First-principles data

BaBiO3 (barium bismuth oxide) (P-1) by PBEsol → formation energy -1.81 eV per atom
Cu-Sn compound Cu8Sn (I4/mmm) by r2SCAN → net magnetic moment 0.00 μB per atom
Ag2ZnSnS4 (I-4), (213) surface by r²SCAN+rVV10 (remark: may be polar) → surface energy 0.67 J/m²
Li6Nb2O7 (lithium niobium oxide) (P-1) by r2SCAN → volume 9.8 Å³ per atom